With PBEsol on r2SCAN geometries, we obtain for an Sn atom dissolved interstitially in amorphous Si4O5N2 (charge 0, mean over cells) (remark: not checked against measurements; a learned potential made the glass; a lower path may be missing) a barrier for 10 Å migration out of its deepest site of 3.05 eV.
With PBEsol on r2SCAN geometries, we obtain for an Rh atom dissolved interstitially in amorphous Si2N2O (charge 0, mean over cells) (remark: not checked against measurements; a learned potential made the glass; the guest binds to a flaw of the glass in some cells; a lower path may be missing) a barrier for 10 Å migration out of its deepest site of 2.30 eV.
Calculations on an extra Pt atom in amorphous HfO2 (charge 0, mean over cells) with PBEsol on r2SCAN geometries (remark: not checked against measurements; a learned potential made the glass; a lower path may be missing) yield a barrier for 10 Å migration out of its deepest site of 2.79 eV.
Calculations on an Co atom dissolved interstitially in amorphous Zn2SiO4 (charge +2, mean over cells) with r2SCAN (remark: not checked against measurements; a learned potential made the glass) yield a barrier for 10 Å migration out of its deepest site of 1.85 eV.
Calculations on an W atom dissolved interstitially in amorphous Si4O5N2 (charge 0, mean over cells) with r2SCAN+rVV10 on r2SCAN geometries (remark: not checked against measurements; a learned potential made the glass; an electronic state is unsure) yield a barrier for 10 Å migration out of its deepest site of 4.11 eV.
Calculations on an interstitial Sc atom in organosilicate glass (SiCOH) with a single methyl group per Si (charge +1, mean over cells) with DD-PBE0 on r2SCAN geometries (remark: not checked against measurements; the glass is a bond-switching model; a lower path may be missing; a saddle is unconfirmed) yield a barrier for 10 Å migration out of its deepest site of 4.69 eV.
Calculations on an Ta atom dissolved interstitially in amorphous SiO2 (charge +1, mean over cells) with PBEsol on r2SCAN geometries (remark: the same calculation in r2SCAN missed its lab check; a learned potential made the glass; a lower path may be missing; an electronic state is unsure) yield a barrier for 10 Å migration out of its deepest site of 3.62 eV.
Calculations on Sb interstitial in hydrogenated amorphous silicon (a-Si:H, 10 at.% H) (charge +1, mean over cells) with DD-PBE0 on r2SCAN geometries (remark: not checked against measurements; a learned potential made the glass; an electronic state is unsure; a saddle is unconfirmed; a lower path may be missing; the glass settles at the lowest site, which raises the barrier) yield a barrier for 10 Å migration out of its deepest site of 2.97 eV.
Calculations on an added Sn atom in a-SiCN:H (H content 21 at.%) (charge 0, mean over cells) with PBEsol on r2SCAN geometries (remark: not checked against measurements; the glass is a bond-switching model; the guest binds to a flaw of the glass in some cells; a lower path may be missing; the glass settles at the lowest site, which raises the barrier) yield a barrier for 10 Å migration out of its deepest site of 3.00 eV.
Calculations on an interstitial Mn in OSG (SiCOH) (a quarter of bridging linkages CH2) (charge 0, mean over cells) with r2SCAN+rVV10 on r2SCAN geometries (remark: not checked against measurements; the glass is a bond-switching model; a lower path may be missing) yield a barrier for 10 Å migration out of its deepest site of 2.27 eV.
Calculations on an extra Ti atom in porous OSG (SiCOH) with CH3:Si = 2:3 (charge +1, mean over cells) with DD-PBE0 on r2SCAN geometries (remark: not checked against measurements; the glass is a bond-switching model; a lower path may be missing; an electronic state is unsure) yield a barrier for 10 Å migration out of its deepest site of 1.71 eV.
Calculations on an K atom dissolved interstitially in amorphous CaMgSi2O6 (charge 0, mean over cells) with PBEsol on r2SCAN geometries (remark: not checked against measurements; a learned potential made the glass; charge or spin leaves the guest in some cells; a lower path may be missing) yield a barrier for 10 Å migration out of its deepest site of 1.93 eV.
Calculations on an extra Ag atom in porous OSG (SiCOH) with CH3:Si = 2:3 (charge +1, mean over cells) with r2SCAN (remark: not checked against measurements; the glass is a bond-switching model; a lower path may be missing) yield a barrier for 10 Å migration out of its deepest site of 0.73 eV.
Calculations on an Mo atom dissolved interstitially in amorphous Na2Si2O5 (charge 0, mean over cells) with HSE06 on r2SCAN geometries (remark: not checked against measurements; a learned potential made the glass; a lower path may be missing; a saddle is unconfirmed; an electronic state is unsure) yield a barrier for 10 Å migration out of its deepest site of 3.91 eV.
Calculations on interstitial Pd in a-SiN:H with 20 at.% H (charge 0, mean over cells) with HSE06 on r2SCAN geometries (remark: not checked against measurements; the glass is a bond-switching model; the guest binds to a flaw of the glass in some cells) yield a barrier for 10 Å migration out of its deepest site of 1.32 eV.
Calculations on an W atom dissolved interstitially in amorphous GeSe (charge 0, mean over cells) with PBEsol on r2SCAN geometries (remark: not checked against measurements; a learned potential made the glass; a saddle is unconfirmed; a lower path may be missing) yield a barrier for 10 Å migration out of its deepest site of 2.73 eV.
With r2SCAN+rVV10 on r2SCAN geometries, we obtain for an extra Ir atom in amorphous La2Si2O7 (charge 0, mean over cells) (remark: not checked against measurements; a learned potential made the glass) a barrier for 10 Å migration out of its deepest site of 2.45 eV.
With DD-PBE0 on r2SCAN geometries, we obtain for an W atom dissolved interstitially in amorphous In2O3 (charge +6, mean over cells) (remark: not checked against measurements; a learned potential made the glass; a saddle is unconfirmed; a lower path may be missing) a barrier for 10 Å migration out of its deepest site of 6.98 eV.
With r2SCAN+rVV10 on r2SCAN geometries, we obtain for an extra W atom in fluorosilicate glass (SiOF) with 7% F (charge 0, mean over cells) (remark: not checked against measurements; the glass is a bond-switching model; a lower path may be missing; an electronic state is unsure) a barrier for 10 Å migration out of its deepest site of 2.88 eV.
With HSE06 on r2SCAN geometries, we obtain for an Ir atom dissolved interstitially in amorphous La2O3 (charge +1, mean over cells) (remark: not checked against measurements; a learned potential made the glass; the glass settles at the lowest site, which raises the barrier) a barrier for 10 Å migration out of its deepest site of 4.13 eV.
With HSE06 on r2SCAN geometries, we obtain for an Rh atom dissolved interstitially in amorphous Zn2SiO4 (charge 0, mean over cells) (remark: not checked against measurements; a learned potential made the glass; a lower path may be missing; the glass settles at the lowest site, which raises the barrier) a barrier for 10 Å migration out of its deepest site of 2.16 eV.
With HSE06 on r2SCAN geometries, we obtain for an La atom dissolved interstitially in amorphous In2O3 (charge +3, mean over cells) (remark: not checked against measurements; a learned potential made the glass; a lower path may be missing) a barrier for 10 Å migration out of its deepest site of 3.92 eV.
Calculations on an Co atom dissolved interstitially in amorphous Si4O5N2 (charge +1, mean over cells) with r2SCAN+rVV10 on r2SCAN geometries (remark: not checked against measurements; a learned potential made the glass) yield a barrier for 10 Å migration out of its deepest site of 1.69 eV.
With PBEsol on r2SCAN geometries, we obtain for an extra Au atom in amorphous Si2N2O (charge 0, mean over cells) (remark: not checked against measurements; a learned potential made the glass; charge or spin leaves the guest in some cells; a lower path may be missing) a barrier for 10 Å migration out of its deepest site of 2.07 eV.
Calculations on one extra Ge atom in phosphosilicate glass whose P:Si atomic ratio is 1:8 (charge 0, mean over cells) with PBEsol on r2SCAN geometries (remark: not checked against measurements; the glass is a bond-switching model; a lower path may be missing) yield a barrier for 10 Å migration out of its deepest site of 2.26 eV.